Relaxed structures from a DFT study of interstitial C near the interface of nitrided SiO2 on 4H-SiC(11-20)

They can include metastable forms and reference structures, such as a clean host or a free molecule. Learned potentials proposed many of the starting structures, and made any amorphous part.

A periodic cell (C69H4N12O60Si107, charge -2), relaxed in r2SCAN:
252
Lattice="10.6618 0 0 0 10.0772 0 0.2082 1.0451 27.3764" pbc="T T T"
Si 2.634 0.151 0.621
C 2.711 2.111 0.577
Si 0.932 2.851 0.642
Si 9.928 5.357 0.669
Si 6.199 7.787 0.724
C 6.302 9.657 0.733
Si 8.03 0.337 0.771
Si 6.264 2.813 0.789
Si 4.588 5.26 0.793
Si 0.927 7.822 0.768
N 7.848 2.097 0.926
N 0.86 4.618 0.857
N 6.207 4.57 0.916
N 4.623 7.011 0.928
N 10.005 7.108 0.913
N 1.009 9.581 0.88
C 8.925 4.638 2.133
Si 0.066 0.212 2.19
Si 5.373 0.238 2.217
C 0.031 2.101 2.151
Si 3.576 2.721 2.212
Si 8.901 2.744 2.184
C 3.575 4.618 2.234
Si 1.808 5.248 2.203
Si 7.16 5.256 2.208
C 1.869 7.129 2.221
C 7.202 7.142 2.173
Si 3.641 7.731 2.219
Si 8.978 7.771 2.198
C 3.615 9.638 2.151
C 8.957 9.665 2.224
C 5.342 2.121 2.267
Si 2.715 0.196 3.726
C 2.687 2.097 3.744
Si 0.91 2.73 3.732
Si 9.816 5.256 3.731
Si 6.297 7.776 3.743
Si 8.065 0.223 3.767
C 8.055 2.128 3.772
Si 6.264 2.745 3.779
C 0.929 4.621 3.757
C 6.278 4.638 3.774
Si 4.487 5.254 3.771
C 4.514 7.153 3.778
C 9.831 7.154 3.764
Si 0.956 7.772 3.759
C 0.936 9.665 3.76
C 6.28 9.668 3.751
Si 0.055 0.22 5.296
Si 5.388 0.221 5.287
C 0.043 2.115 5.293
C 5.373 2.116 5.309
Si 3.593 2.733 5.288
Si 8.931 2.744 5.303
C 3.6 4.623 5.303
C 8.935 4.631 5.285
Si 1.823 5.255 5.288
Si 7.161 5.264 5.298
C 1.842 7.151 5.294
C 7.176 7.158 5.286
Si 3.618 7.78 5.296
Si 8.95 7.781 5.294
C 3.61 9.668 5.279
C 8.942 9.669 5.304
C 2.71 2.119 6.837
C 8.042 2.123 6.848
Si 0.935 2.743 6.829
Si 6.265 2.748 6.837
C 0.94 4.631 6.832
C 6.272 4.635 6.838
Si 4.496 5.263 6.832
Si 9.83 5.267 6.822
C 4.507 7.158 6.833
C 9.84 7.158 6.828
Si 0.952 7.783 6.824
Si 6.283 7.787 6.819
C 0.946 9.671 6.84
C 6.275 9.674 6.826
Si 2.72 10.303 6.825
Si 8.052 10.304 6.835
C 5.375 2.127 8.373
C 10.709 2.123 8.374
Si 8.934 2.749 8.38
Si 3.6 2.75 8.374
C 3.607 4.638 8.37
C 8.941 4.637 8.367
Si 1.832 5.268 8.361
Si 7.167 5.273 8.362
C 1.845 7.162 8.355
C 7.177 7.164 8.351
Si 3.62 7.791 8.364
Si 8.952 7.789 8.356
C 3.611 9.679 8.365
C 8.946 9.677 8.37
Si 5.387 10.309 8.355
Si 10.72 10.306 8.379
C 2.709 2.129 9.926
C 8.04 2.13 9.925
Si 0.931 2.749 9.911
Si 6.266 2.758 9.9
C 0.943 4.637 9.902
C 6.278 4.646 9.903
Si 4.504 5.277 9.896
Si 9.829 5.269 9.901
C 4.518 7.171 9.902
C 9.848 7.164 9.888
Si 0.963 7.791 9.889
Si 6.294 7.797 9.882
C 0.952 9.679 9.928
C 6.283 9.683 9.885
Si 2.725 10.31 9.91
Si 8.059 10.313 9.906
C 5.382 2.146 11.434
C 3.627 4.655 11.437
Si 1.841 5.267 11.426
Si 7.159 5.285 11.435
C 1.86 7.173 11.412
C 7.189 7.181 11.412
Si 3.64 7.8 11.439
Si 8.977 7.8 11.42
C 8.948 9.691 11.445
Si 5.406 10.321 11.41
C 10.703 2.127 11.451
Si 8.92 2.746 11.47
Si 3.594 2.764 11.461
C 8.931 4.639 11.451
C 3.619 9.695 11.454
Si 10.724 10.305 11.475
C 6.303 9.695 12.946
C 2.667 2.147 13.045
Si 0.893 2.725 13.012
Si 6.252 2.775 12.986
C 0.939 4.629 12.977
C 6.274 4.664 13.018
Si 4.491 5.293 12.992
Si 9.852 5.286 12.958
C 4.566 7.175 13.005
C 9.901 7.173 12.952
Si 1.006 7.793 12.966
Si 6.331 7.802 12.966
Si 2.713 10.341 12.999
Si 8.079 10.301 13.01
C 8.021 2.128 13.053
C 0.962 9.681 13.077
N 2.028 7.113 14.235
N 10.58 2.012 14.33
N 5.222 2.149 14.266
N 3.499 4.634 14.309
N 7.336 7.145 14.27
N 9.027 9.586 14.348
Si 1.89 5.378 14.407
Si 8.95 7.825 14.427
Si 5.353 10.461 14.359
Si 8.997 2.771 14.544
Si 3.64 2.882 14.472
Si 7.25 5.387 14.463
Si 3.606 7.828 14.465
C 3.66 9.692 14.475
C 9.007 4.676 14.55
Si 10.616 10.335 14.563
H 3.151 10.043 15.382
O 6.37 10.118 15.553
O 0.927 5.166 15.727
O 9.662 7.127 15.737
H 8.422 2.279 15.815
O 6.461 4.942 15.802
Si 9.987 5.516 15.921
O 4.223 7.336 15.885
O 3.116 2.553 15.997
O 0.488 9.915 16.073
O 4.148 4.71 17.112
Si 6.428 10.057 17.137
Si 5.734 5.065 17.224
Si 3.312 3.36 17.413
O 9.539 5.101 17.413
Si 4.666 7.621 17.412
O 7.844 9.447 17.537
O 5.193 9.133 17.608
O 6.375 1.465 17.708
Si 0.583 10.034 17.707
O 5.852 6.579 17.76
O 0.424 1.515 18.068
O 1.893 3.646 18.1
O 6.39 4.016 18.245
O 2.011 9.517 18.272
O 3.425 7.377 18.411
O 4.191 2.526 18.492
O 10.127 9.226 18.562
Si 5.801 2.58 18.701
Si 0.921 2.719 19.015
Si 9.856 5.079 19.007
Si 8.566 9.382 18.981
O 0.449 6.063 19.325
Si 2.785 8.547 19.33
O 10.279 3.574 19.416
O 7.93 8.104 19.709
O 8.6 5.6 19.883
O 8.27 10.677 19.903
O 4.022 9.278 20.056
O 6.247 2.32 20.197
O 1.752 2.187 20.285
O 1.812 7.949 20.467
Si 0.686 6.829 20.745
Si 8.452 6.985 20.744
Si 7.221 1.274 20.972
O 9.936 7.493 21.186
O 6.179 10.178 21.447
Si 4.6 9.818 21.47
O 3.74 1.073 21.733
Si 2.335 1.846 21.746
O 1.082 5.794 21.916
O 7.468 6.934 22.003
O 8.052 2.062 22.069
O 9.639 4.27 22.44
O 1.193 0.966 22.496
O 7.076 4.469 22.479
O 2.67 3.167 22.618
O 4.31 8.692 22.588
Si 8.245 3.396 23.064
Si 10.802 5.157 23.11
Si 6.866 5.904 23.137
O 5.326 6.394 23.469
Si 4.979 7.941 23.853
O 10.222 6.378 23.988
O 6.409 8.616 24.106
Si 1.088 10.816 24.101
Si 2.306 3.402 24.181
O 1.163 4.509 24.188
O 7.3 3.06 24.502
O 2.056 9.591 24.486
O 7.684 5.995 24.552
O 10.272 10.576 24.616
C 8.745 2.928 24.703
O 1.712 2.047 24.829
O 3.574 3.79 25.093
Si 9.088 6.605 25.088
O 8.901 8.207 25.089
O 4.059 8.189 25.182
Si 7.481 8.938 25.248
O 7.676 10.509 25.155
Si 9.045 1.309 25.332
Si 2.898 9.152 25.783
Si 4.029 3.982 26.623
O 9.494 6.084 26.584
O 6.916 8.351 26.653
O 3.416 10.465 26.657
H 0.386 3.581 26.789
O 1.882 8.37 26.782
O 9.279 1.107 26.949
O 5.559 3.443 26.871
O 4.101 5.609 26.866
H 6.002 11.059 27.204

A periodic cell (C69H4N12O60Si107, charge -1, net moment 1 μB), relaxed in r2SCAN:
252
Lattice="10.6618 0 0 0 10.0772 0 0.2082 1.0451 27.3764" pbc="T T T"
Si 2.636 0.18 0.6
C 2.705 2.135 0.583
Si 8.017 0.406 0.704
Si 0.952 2.89 0.658
Si 6.285 2.877 0.716
Si 9.993 5.397 0.707
Si 6.205 7.817 0.709
C 6.307 9.688 0.706
Si 4.594 5.29 0.788
Si 0.945 7.85 0.79
N 7.863 2.152 0.909
N 0.907 4.646 0.903
N 6.201 4.618 0.937
N 4.626 7.045 0.92
N 10.026 7.147 0.934
N 1.009 9.611 0.864
C 8.944 4.675 2.137
C 3.625 9.67 2.134
Si 0.076 0.248 2.175
Si 5.385 0.284 2.193
C 0.039 2.135 2.151
C 5.369 2.165 2.243
Si 3.599 2.75 2.203
Si 8.91 2.783 2.174
C 3.594 4.65 2.243
Si 1.841 5.28 2.232
Si 7.17 5.291 2.206
C 1.886 7.164 2.243
C 7.21 7.179 2.165
Si 3.655 7.764 2.215
Si 8.984 7.809 2.19
C 8.965 9.711 2.153
Si 2.726 0.229 3.71
Si 8.072 0.26 3.728
C 2.701 2.127 3.736
Si 0.924 2.76 3.728
Si 9.826 5.29 3.734
Si 6.305 7.809 3.735
C 0.943 9.696 3.75
C 6.291 9.701 3.732
C 8.067 2.16 3.758
Si 6.275 2.777 3.758
C 0.941 4.654 3.772
C 6.296 4.671 3.779
Si 4.507 5.282 3.77
C 4.526 7.185 3.779
C 9.835 7.193 3.765
Si 0.963 7.803 3.764
Si 0.064 0.249 5.285
Si 5.399 0.25 5.27
C 0.054 2.142 5.287
C 5.386 2.144 5.296
Si 3.605 2.759 5.277
Si 8.942 2.77 5.29
C 3.61 4.65 5.303
C 8.945 4.66 5.287
Si 1.833 5.281 5.297
Si 7.17 5.292 5.298
C 1.848 7.18 5.302
C 7.181 7.187 5.287
Si 3.626 7.806 5.295
Si 8.954 7.81 5.292
C 3.619 9.695 5.271
C 8.949 9.699 5.281
C 2.72 2.142 6.828
C 8.051 2.146 6.835
Si 0.944 2.765 6.822
Si 6.273 2.77 6.825
C 0.946 4.654 6.837
C 6.279 4.659 6.838
Si 4.501 5.285 6.832
Si 9.835 5.289 6.822
C 4.509 7.182 6.838
C 9.841 7.183 6.832
Si 0.955 7.806 6.827
Si 6.285 7.808 6.816
C 0.951 9.694 6.834
C 6.281 9.696 6.817
Si 2.727 10.325 6.815
Si 8.058 10.329 6.817
Si 5.391 10.329 8.349
C 5.383 2.145 8.361
C 10.716 2.141 8.366
Si 3.607 2.767 8.367
Si 8.939 2.766 8.37
C 3.61 4.656 8.371
C 8.942 4.655 8.366
Si 1.834 5.285 8.366
Si 7.168 5.29 8.365
C 1.844 7.181 8.363
C 7.175 7.183 8.355
Si 3.619 7.807 8.368
Si 8.951 7.806 8.359
C 3.613 9.697 8.364
C 8.947 9.695 8.363
Si 10.723 10.325 8.372
C 2.714 2.142 9.917
C 8.045 2.143 9.914
Si 0.934 2.761 9.906
Si 6.268 2.771 9.893
C 0.942 4.65 9.903
C 6.276 4.659 9.904
Si 4.502 5.288 9.9
Si 9.827 5.282 9.902
C 4.514 7.186 9.91
C 9.843 7.178 9.895
Si 0.96 7.802 9.895
Si 6.29 7.808 9.887
C 0.95 9.691 9.926
C 6.281 9.696 9.882
Si 2.726 10.323 9.909
Si 8.059 10.326 9.899
C 10.706 2.136 11.445
C 5.384 2.155 11.426
C 8.927 4.647 11.448
C 3.622 4.664 11.439
Si 1.836 5.274 11.432
Si 7.154 5.292 11.439
C 1.853 7.181 11.42
C 7.181 7.189 11.419
Si 8.968 7.806 11.427
C 8.942 9.698 11.443
Si 5.401 10.33 11.411
Si 3.594 2.772 11.457
Si 8.921 2.753 11.464
Si 3.634 7.806 11.452
C 3.613 9.703 11.457
Si 10.72 10.315 11.476
C 6.294 9.698 12.948
C 8.02 2.131 13.043
C 2.667 2.151 13.039
Si 0.892 2.728 13.012
Si 6.251 2.776 12.982
C 0.933 4.632 12.978
C 6.267 4.666 13.017
Si 4.483 5.296 12.999
Si 9.845 5.289 12.957
C 4.556 7.179 13.02
C 9.891 7.177 12.96
Si 0.998 7.795 12.975
Si 6.321 7.804 12.976
Si 2.705 10.343 13.004
Si 8.071 10.304 13.011
C 0.951 9.683 13.077
N 2.015 7.112 14.241
N 10.576 2.01 14.326
N 5.224 2.146 14.259
N 3.493 4.631 14.313
N 7.325 7.144 14.277
N 9.011 9.585 14.348
Si 1.883 5.376 14.412
Si 8.938 7.822 14.44
Si 5.344 10.458 14.366
Si 8.992 2.771 14.538
Si 3.642 2.878 14.47
C 8.997 4.673 14.54
Si 7.24 5.384 14.465
Si 3.59 7.828 14.485
C 3.647 9.693 14.48
Si 10.602 10.333 14.565
H 3.142 10.05 15.387
O 6.34 10.09 15.569
O 0.918 5.158 15.727
O 9.646 7.112 15.747
H 8.412 2.278 15.806
O 6.452 4.93 15.801
Si 9.977 5.499 15.912
O 4.178 7.33 15.914
O 3.132 2.523 15.991
O 0.451 9.893 16.073
O 4.143 4.678 17.121
Si 5.728 5.042 17.226
Si 6.399 10.009 17.152
Si 3.322 3.317 17.414
O 9.52 5.03 17.385
Si 4.636 7.594 17.442
O 7.791 9.343 17.549
O 5.147 9.114 17.636
O 6.402 1.417 17.729
Si 0.537 9.958 17.712
O 5.836 6.557 17.762
O 0.401 1.43 18.118
O 1.887 3.572 18.078
O 6.395 3.987 18.238
O 1.958 9.412 18.254
O 4.21 2.49 18.494
O 3.424 7.322 18.471
O 10.081 9.124 18.548
Si 5.821 2.549 18.699
Si 0.931 2.654 19.015
Si 9.844 5.002 18.972
Si 8.524 9.256 18.984
O 0.404 6.025 19.287
O 10.292 3.515 19.418
Si 2.726 8.488 19.353
O 7.866 7.989 19.723
O 8.576 5.463 19.862
O 8.258 10.56 19.912
O 3.915 9.3 20.072
O 6.298 2.292 20.195
O 1.791 2.166 20.282
O 1.744 7.884 20.486
Si 0.612 6.76 20.727
Si 8.371 6.833 20.734
Si 7.208 1.18 20.947
O 9.845 7.377 21.188
O 6.143 10.12 21.428
Si 4.55 9.797 21.474
O 3.773 1.096 21.781
Si 2.352 1.844 21.754
O 0.983 5.671 21.866
O 7.361 6.604 21.944
O 8.066 1.94 22.077
O 1.21 0.94 22.471
O 2.626 3.172 22.636
O 9.608 4.13 22.622
O 4.249 8.659 22.568
O 6.881 4.155 22.736
Si 8.237 3.292 22.996
Si 10.772 5.16 23.151
Si 6.727 5.736 23.216
O 5.158 6.296 23.391
Si 4.896 7.85 23.814
O 10.186 6.425 23.929
O 6.36 8.463 24.058
Si 1.001 10.833 24.069
Si 2.268 3.399 24.201
O 1.128 4.521 24.228
O 10.105 10.729 24.394
O 8.492 2.745 24.507
O 1.873 9.577 24.553
O 1.627 2.049 24.82
C 7.576 5.76 24.82
O 7.532 10.453 24.983
Si 8.834 1.307 25.14
O 3.541 3.767 25.106
Si 9.114 6.612 25.143
O 3.979 8.199 25.129
O 8.915 8.244 25.051
Si 7.434 8.852 25.178
O 6.92 4.977 25.646
Si 2.843 9.161 25.775
Si 4.025 3.986 26.627
O 9.709 6.14 26.591
O 6.911 8.384 26.634
O 3.387 10.488 26.619
O 9.132 1.314 26.734
H 0.406 3.642 26.803
O 1.9 8.362 26.824
O 5.501 3.349 26.915
O 4.109 5.608 26.875
H 5.976 11.076 27.19

A periodic cell (C69H4N12O60Si107, charge -1, net moment 1 μB), relaxed in r2SCAN:
252
Lattice="10.6618 0 0 0 10.0772 0 0.2082 1.0451 27.3764" pbc="T T T"
C 2.723 2.167 0.545
Si 2.653 0.197 0.591
Si 8.02 0.458 0.704
Si 0.947 2.891 0.658
Si 6.332 2.861 0.67
Si 9.957 5.399 0.685
Si 6.243 7.829 0.715
C 6.333 9.683 0.723
Si 4.662 5.291 0.787
Si 0.947 7.859 0.787
N 6.275 4.65 0.91
N 0.889 4.659 0.853
N 4.666 7.052 0.907
N 10.024 7.151 0.908
N 1.022 9.623 0.858
N 7.931 2.18 0.976
C 8.971 4.688 2.15
C 3.64 9.684 2.126
C 8.984 9.724 2.149
Si 0.091 0.258 2.176
Si 5.405 0.291 2.187
C 0.071 2.146 2.165
C 5.385 2.167 2.223
Si 3.63 2.763 2.163
Si 8.947 2.796 2.215
C 3.614 4.66 2.211
Si 1.849 5.29 2.196
Si 7.201 5.301 2.212
C 1.901 7.172 2.227
C 7.239 7.187 2.172
Si 3.679 7.775 2.194
Si 9 7.827 2.187
Si 2.748 0.242 3.702
Si 8.091 0.269 3.726
C 2.731 2.14 3.716
Si 0.957 2.769 3.727
Si 6.291 2.78 3.741
Si 9.853 5.305 3.73
Si 6.325 7.821 3.73
C 0.966 9.705 3.747
C 6.308 9.711 3.734
C 8.086 2.169 3.78
C 0.966 4.664 3.752
C 6.309 4.676 3.77
Si 4.521 5.29 3.753
C 4.541 7.195 3.766
C 9.86 7.206 3.76
Si 0.985 7.814 3.758
Si 0.082 0.257 5.281
Si 5.418 0.26 5.266
C 0.075 2.151 5.284
C 5.406 2.153 5.291
Si 3.628 2.767 5.263
Si 8.96 2.779 5.298
C 3.628 4.659 5.291
C 8.964 4.67 5.282
Si 1.853 5.29 5.283
Si 7.186 5.298 5.29
C 1.866 7.188 5.296
C 7.197 7.194 5.283
Si 3.644 7.815 5.285
Si 8.972 7.819 5.286
C 3.637 9.704 5.266
C 8.967 9.706 5.281
C 2.737 2.15 6.819
C 8.068 2.153 6.841
Si 0.961 2.772 6.816
Si 6.289 2.776 6.819
C 0.962 4.662 6.827
C 6.294 4.665 6.833
Si 4.517 5.292 6.821
Si 9.85 5.297 6.817
C 4.524 7.189 6.833
C 9.856 7.191 6.829
Si 0.971 7.813 6.821
Si 6.301 7.816 6.811
C 0.967 9.701 6.832
C 6.296 9.704 6.817
Si 2.743 10.333 6.808
Si 8.074 10.336 6.815
Si 5.404 10.334 8.346
C 0.068 2.147 8.363
C 5.397 2.151 8.359
Si 3.621 2.772 8.358
Si 8.953 2.772 8.369
C 3.623 4.662 8.363
C 8.956 4.661 8.362
Si 1.847 5.292 8.357
Si 7.181 5.295 8.359
C 1.856 7.187 8.36
C 7.188 7.189 8.354
Si 3.632 7.813 8.362
Si 8.964 7.812 8.355
C 3.626 9.703 8.361
C 8.961 9.701 8.363
Si 0.075 10.331 8.369
C 2.725 2.147 9.911
C 8.055 2.147 9.914
Si 0.945 2.765 9.901
Si 6.278 2.775 9.89
C 0.952 4.655 9.898
C 6.286 4.664 9.9
Si 4.512 5.293 9.893
Si 9.837 5.287 9.896
C 4.524 7.19 9.908
C 9.853 7.183 9.894
Si 0.97 7.807 9.891
Si 6.3 7.813 9.884
C 0.96 9.696 9.927
C 6.291 9.701 9.883
Si 2.737 10.328 9.904
Si 8.069 10.331 9.897
C 10.713 2.139 11.442
C 5.391 2.158 11.426
Si 3.602 2.775 11.449
C 3.629 4.668 11.434
C 8.933 4.651 11.443
Si 1.843 5.278 11.426
Si 7.16 5.295 11.435
C 1.86 7.186 11.419
C 7.187 7.192 11.42
Si 3.641 7.81 11.448
Si 8.975 7.81 11.424
C 8.95 9.701 11.445
Si 5.409 10.334 11.41
Si 8.929 2.756 11.46
C 3.621 9.706 11.457
Si 10.726 10.319 11.476
Si 9.849 5.292 12.95
C 8.025 2.133 13.042
C 2.672 2.152 13.031
Si 0.897 2.73 13.008
Si 6.255 2.776 12.983
C 0.937 4.634 12.974
C 6.271 4.668 13.016
Si 4.488 5.298 12.994
C 4.56 7.181 13.022
C 9.895 7.18 12.959
Si 1.001 7.798 12.972
Si 6.326 7.806 12.975
C 6.3 9.702 12.952
Si 2.709 10.344 13.001
Si 8.077 10.306 13.009
C 0.954 9.686 13.086
N 2.014 7.112 14.24
N 10.58 2.015 14.328
N 5.227 2.144 14.267
N 3.496 4.632 14.308
N 7.328 7.145 14.278
Si 1.885 5.377 14.407
Si 8.941 7.824 14.438
N 9.013 9.587 14.354
Si 5.345 10.454 14.368
Si 8.995 2.774 14.533
Si 3.64 2.878 14.459
C 8.997 4.675 14.53
Si 7.24 5.386 14.463
Si 3.588 7.827 14.484
C 3.647 9.692 14.479
Si 10.601 10.34 14.576
H 3.14 10.051 15.386
O 6.315 10.059 15.587
O 0.917 5.158 15.725
O 9.648 7.112 15.748
H 8.416 2.284 15.804
O 6.45 4.936 15.803
Si 9.974 5.496 15.897
O 4.152 7.322 15.924
O 3.098 2.527 15.972
O 0.418 9.924 16.11
O 4.121 4.671 17.11
Si 5.707 5.032 17.217
Si 6.349 9.976 17.169
Si 3.282 3.319 17.393
O 9.492 5.008 17.359
Si 4.596 7.57 17.456
O 7.724 9.29 17.595
O 6.367 1.387 17.742
O 5.087 9.097 17.661
Si 0.502 9.948 17.749
O 5.807 6.542 17.774
O 1.853 3.581 18.073
O 0.429 1.405 18.219
O 6.358 3.962 18.228
O 1.899 9.334 18.279
O 4.16 2.473 18.467
O 3.393 7.272 18.492
O 10.025 9.13 18.579
Si 5.766 2.53 18.683
Si 9.783 4.994 18.947
Si 8.471 9.252 19.022
Si 0.927 2.681 19.058
O 0.331 6.03 19.271
O 10.257 3.522 19.421
Si 2.671 8.419 19.376
O 8.497 5.476 19.806
O 7.826 8.008 19.818
O 8.209 10.579 19.923
O 3.837 9.243 20.113
O 6.208 2.276 20.193
O 1.8 2.295 20.355
O 1.704 7.805 20.525
Si 0.555 6.699 20.734
Si 8.317 6.793 20.757
Si 7.112 1.153 20.933
O 9.794 7.295 21.251
O 6.092 10.053 21.386
Si 4.498 9.762 21.488
O 3.778 1.093 21.772
Si 2.401 1.919 21.803
O 0.884 5.552 21.838
O 7.316 6.526 21.984
O 7.886 1.921 22.113
O 9.221 4.285 22.375
O 1.255 1.019 22.525
O 4.244 8.632 22.609
O 2.755 3.215 22.719
Si 8.086 3.269 22.993
O 6.717 4.149 23
Si 10.538 5.006 23.001
Si 6.721 5.745 23.304
O 5.222 6.325 23.59
O 0.57 3.881 23.879
Si 4.922 7.905 23.886
O 10.203 6.214 24.003
O 6.394 8.517 24.065
Si 1.096 10.84 24.122
Si 2.065 3.406 24.181
O 8.601 2.812 24.451
O 1.909 9.524 24.54
O 10.205 10.806 24.474
O 7.676 5.935 24.61
O 1.874 1.967 24.893
O 7.638 10.498 24.92
O 8.904 8.194 24.966
Si 9.084 6.593 25.096
Si 8.898 1.393 25.165
O 2.753 4.411 25.202
O 4.028 8.222 25.197
Si 7.479 8.928 25.171
O 4.953 3.249 25.738
Si 2.856 9.161 25.804
Si 3.769 4.119 26.446
C 6.14 3.141 26.467
O 9.517 6.13 26.59
O 6.989 8.43 26.624
O 3.403 10.469 26.641
O 9.169 1.359 26.751
H 0.391 3.618 26.813
O 4.227 5.635 26.842
O 1.888 8.355 26.819
H 6.031 11.11 27.202
